Compound & Case & Method & Shortest bond from adsorbate N to surface Hf [Å] & Shortest bond from adsorbate N to surface O [Å] & Largest change in N-H bond length on adsorption [Å] \\
\hline
adsorbed NH on a bare monoclinic HfO2 (-111) surface & non-dissociative adsorption, θ = 0.76 nm⁻² & r2SCAN+rVV10 & 2.25 & 1.49 & -0.022 \\